HSE06 predicts that NbSe4Zr [I-4m2] (uniaxial strain ∥ [001]: -0.5%) has a calculated energy gap of 0.00 eV.